the reaction cyclo[C(CH3)(SiI2)CHCHCHCH]* → cyclo[C(CH3)(SiI)CHCHCHCH]* + I* on Si-terminated ZrSi2(021) (axes c < a < b) by rev-vdW-DF2 (remark: not checked against measurements) → energy change of the surface reaction, each species adsorbed on its own -1.05 eV
OSG network (SiCOH) of composition Si$_{22}$C$_{22}$O$_{33}$H$_{66}$ with as many CH3 groups as silicon atoms, reaction Si-O + H2S → Si-SH + H-O of one molecule with one Si-O bond, one site picked for a low-lying TS, d(Si–O) = 1.64 Å, ∠Si–O–Si = 127°, attacked Si bound to 3 O + 1 C, leaving O to 2 Si by PBE0-D3(BJ) on r2SCAN+rVV10 geometries (remark: the same calculation in r2SCAN+rVV10 missed its lab check on reaction energies; the glass is a bond-switching model) → ΔE$_r$ with respect to the isolated gas molecule and the empty glass host (exothermic if < 0) 0.44 eV
reaction Ir(acac)* + O* → Ir(CH$_3$C(O)CHC(CH$_2$)O)* + OH* on Ir(100), acac: acetylacetonate by r2SCAN+rVV10//rev-vdW-DF2 (remark: this method puts whole depositions too far uphill) → energy change of the surface reaction, each species adsorbed on its own -0.67 eV
HfAl$_2$O$_5$ (amorphous), reaction Al-O + HCl → Al-Cl + H-O of one molecule with one Al-O bond, at a 1.8 Å scissile bond chosen as representative, where the attacked aluminum has 5 O ligands and the leaving oxygen binds 2 Al and 1 Hf at 101° and 103° to the bond by r2SCAN on r2SCAN+rVV10 geometries (remark: the same calculation in r2SCAN+rVV10 missed its lab check on reaction energies; a learned potential made the glass; other bonds change too; the search is unsure in glasses with a metal; the molecule falls apart with no barrier; the attacked bond doesn't fully break; includes a lasting rearrangement of the glass) → ΔE$_r$ with respect to the isolated gas molecule and the empty glass host (exothermic if < 0) 2.96 eV
the reaction CHNH2* → NH2* + CH* on Si-terminated Mo5Si3(110) by r2SCAN+rVV10//rev-vdW-DF2 (remark: not checked against measurements) → energy change of the surface reaction, each species adsorbed on its own -1.10 eV
scission of surface-bound CH$_3$C into surface-bound CH$_3$ and a carbon adatom on Rh(100) by rev-vdW-DF2 (remark: not checked against measurements) → energy change of the surface reaction, each species adsorbed on its own 0.13 eV
the reaction AlClF* → AlF* + Cl* on Al/Ru-terminated RuAl(110) by r2SCAN+rVV10//rev-vdW-DF2 (remark: this method puts whole depositions too far uphill; the slab's lower magnetic state isn't used) → energy change of the surface reaction, each species adsorbed on its own -0.18 eV
amorphous Si$_2$N$_2$O surface with 1.7 NH$_2$/nm², 3.4 OH/nm² and 3.4 NH/nm², etch step (*NH)2(*O)Si(OH) + H2O(g) + H2O(g) → (*NH)(*O)Si(OH)2 + *NH2 + H2O(g) (H2O breaking the Si-N back bond, with a second H2O as the proton's relay), Si center, neighbors before reaction O (1.62 Å), O (1.66 Å), N (1.70 Å) and N (1.73 Å), scission of the 1.73 Å bond, 1.18 nm² cell by HSE06-D3(BJ)//r2SCAN+rVV10 (remark: not checked against measurements; its edge-sharing tetrahedra may be unusually reactive; one patch of a glass that a learned potential made; one site of one small amorphous model; the surface is metastable, as it has a lower form) → reaction energy from separated reactants to separated products -0.80 eV, energy change on forming the adsorbed products from the separated reactants -1.42 eV, desorption energy of the gas-phase product 0.63 eV
2×1-reconstructed clean Ge(001), reaction GeH4(g) → GeH3* + H* (dissociative adsorption; GeH3 goes to the B atom and H to the Ge atom) at the two atoms of one dimer (bare Ge and bare B), in-plane supercell area 2.56 nm² by HSE06-D3(BJ)//r2SCAN+rVV10 (remark: not checked against measurements; one fragment hasn't reached its own site; other bonds change too) → reaction energy with the separated reactants as the zero of energy, to the product -1.31 eV
SiHCl$_3$* → SiHCl$_2$* + Cl* on Ni/Si-terminated NiSi(111) with 1.9 Cp/nm² preadsorbed, slab cell with a surface area of 1.54 nm² by optB88-vdW//rev-vdW-DF2 (remark: not checked against measurements) → energy change of the surface reaction, each species adsorbed on its own -1.53 eV
La$_2$Si$_2$O$_7$ (amorphous), reaction Si-O + H2S → Si-SH + H-O of one molecule with one Si-O bond, at one typical bond by r2SCAN on r2SCAN+rVV10 geometries (remark: the same calculation in r2SCAN+rVV10 missed its lab check on reaction energies; a learned potential made the glass; the search is unsure in glasses with a metal; many such bonds gave no path) → ΔE$_r$ with respect to the isolated gas molecule and the empty glass host (exothermic if < 0) 2.11 eV
hydrogenated amorphous carbon with 36 atomic percent hydrogen (simulated as C$_{96}$H$_{54}$), reaction C=C + HBr → C(Br)-CH of one molecule with one C=C bond, at one 1.34 Å bond picked as typical, with the attacked C bonded to 1 H and 2 C, and the double bond's other C to 3 C at angles of 113° and 127° to the bond by rev-vdW-DF2 on r2SCAN+rVV10 geometries (remark: the same calculation in r2SCAN+rVV10 missed its lab check on reaction energies; the glass is a bond-switching model) → ΔE$_r$ with respect to the isolated gas molecule and the empty glass host (exothermic if < 0) 0.56 eV
bare 4H-SiC(11-20), etch step XeF2(g) → F (on 1 Si) + XeF (on 1 C) (XeF2 breaking its Xe-F bond), 1.07 nm² cell by HSE06-D3(BJ)//r2SCAN+rVV10 (remark: not checked against measurements) → reaction energy with the separated reactants as the zero of energy -4.25 eV
the reaction CH3C(CH)N* → CH2C(CH)N* + H* on Al/Cu-terminated θ-CuAl2(101) by rev-vdW-DF2 (remark: not checked against measurements; the surface itself rearranges) → energy change of the surface reaction, each species adsorbed on its own 0.33 eV
H-saturated diamond(111) surface with each top C bearing one H, etch step (*C)3CH + OH(g) → (*C)3C• + H2O(g) (OH• taking H), 0.88 nm² slab cell by RPBE//r2SCAN+rVV10 (remark: not checked against measurements) → reaction energy from the separated reactants to the separated products -1.00 eV, energy of the adsorbed product state with respect to the separated reactants -1.06 eV, E$_{des}$ of the gaseous product 0.06 eV
*Si$_3$H$_8$ → *SiH$_3$SiHSiH$_3$ + *H on the Si/Ti-terminated Ti$_5$Si$_3$(0001) facet by optB88-vdW//rev-vdW-DF2 (remark: not checked against measurements; the program warned about an electronic state) → energy change of the surface reaction, each species adsorbed on its own -1.61 eV
dissociation step *CH$_3$OH → *CH$_3$ + *OH on Cl/Mo(321) with 7.2 Cl atoms per nm² already on the surface, slab cell with a surface area of 1.11 nm² by optB88-vdW//rev-vdW-DF2 (remark: not checked against measurements) → energy change of the surface reaction, each species adsorbed on its own -1.45 eV
CH$_3$CH$_2$I* decomposition to CH$_2$CH$_2$I* and H* on the (0001) face of ruthenium carrying 2.5 acetylacetonate groups per square nanometer, 1.59 nm² cell, acac: acetylacetonate by rev-vdW-DF2 (remark: not checked against measurements; an adsorbed state may be short-lived) → energy change of the surface reaction, each species adsorbed on its own 1.11 eV
Si$_{32}$C$_{16}$O$_{48}$H$_{32}$ supercell representing OSG (SiCOH) with one CH$_2$ bridge per three oxygen bridges, reaction Si-C + HBr → Si-Br + H-C of one molecule with one Si-C bond, single typical site: bond length 1.85 Å, Si under attack with 2 O and 2 C neighbors, departing C with 2 H and 2 Si neighbors and angles to the bond of 110°, 110° and 111° by r2SCAN on r2SCAN+rVV10 geometries (remark: the same calculation in r2SCAN+rVV10 missed its lab check on reaction energies; the glass is a bond-switching model) → ΔE$_r$ with respect to the isolated gas molecule and the empty glass host (exothermic if < 0) 0.33 eV
H-terminated Si(110) (one H per surface Si atom), etch step (*Si)(*SiH)2SiH + H2O2(g) → (*SiH)2SiH(OH) + *Si(OH) (H2O2 breaking the Si-Si back bond), A$_{cell}$ = 1.25 nm² by RPBE//r2SCAN+rVV10 (remark: not checked against measurements) → product energy minus the sum of the isolated reactant energies -3.53 eV
hydroxylated m-HfO$_2$($\bar{1}$11) with 2.3 terminal and 2.3 bridging OH per nm², reaction O-H* + O-InMe2* → (O)2InMe* + CH4 (later ligand exchange; following O-H* + InMe3 → O-InMe2* + CH4; the grafted In is bonded to one O and one OH of the surface), A$_{cell}$ = 1.31 nm² by rev-vdW-DF2//r2SCAN+rVV10 (remark: not checked against measurements) → E(separated products) − E(initial state) 0.49 eV, reaction energy to the adsorbed products, before desorption 0.31 eV, gaseous product desorption energy 0.18 eV
reaction NiCp(NO)* → Ni(Cp)* + NO* on Al-terminated Ni2Al3(10-11) by optB88-vdW//rev-vdW-DF2 (remark: this method puts whole depositions too far uphill) → energy change of the surface reaction, each species adsorbed on its own -2.36 eV
H-containing amorphous SiOCN (11 at.% H, simulated as Si$_{40}$O$_{40}$N$_{18}$C$_{10}$H$_{14}$), reaction Si-N + H2S → Si-SH + H-N of one molecule with one Si-N bond, single representative site, d(Si–N) = 1.74 Å, attacked Si coordination: 2 O + 2 N, leaving N coordination: 3 Si, ∠Si–N–Si = 107° and 124° to the breaking bond by r2SCAN on r2SCAN+rVV10 geometries (remark: the same calculation in r2SCAN+rVV10 missed its lab check on reaction energies; the glass is a bond-switching model) → ΔE$_r$ with respect to the isolated gas molecule and the empty glass host (exothermic if < 0) 2.15 eV
bare GaN(10-10), reaction Si2Cl6 → SiCl3* + SiCl3* (dissociative adsorption; SiCl3 = trichlorosilyl), A$_{cell}$ = 0.99 nm² by r2SCAN+rVV10 (remark: not checked against measurements) → E$_{rxn}$ of the product vs. separated reactants -3.06 eV